| crystal | case | theory | remark | ⁶⁷Zn quadrupole coupling C_Q (eQV_zz/h) [MHz] |
|---|---|---|---|---|
| non-crystalline InGaZnO4 formed by cooling at 3 kelvin per picosecond | Zn atom (bonded to 4 O at 1.93 to 2.11 Å), defect-free, quenched sample 1 | r²SCAN with semicore states | such values missed their lab check; a learned potential made the glass | 33.0 |